Simulation summary

Crystal, Space group, Method, Remark, Result
Nb3Ir2NiZnAl2, "Amm2, No. 38", DFT (r2SCAN), doubtful, e-ph coupling constant 0.747
YInOSe2, "P4/nmm, No. 129", hybrid DFT (HSE06), -, formation energy per atom -1.92 eV atom⁻¹
LiBa2AgSb2, P-6m2, PET-MAD-S 1.6 (machine-learned potential), -, lowest zone-center optical phonon frequency (negative if imaginary) 60.67 cm-1
Mg2Pb3S3Se2, R-3m, SOGGA, -, average electron effective mass 0.26 m0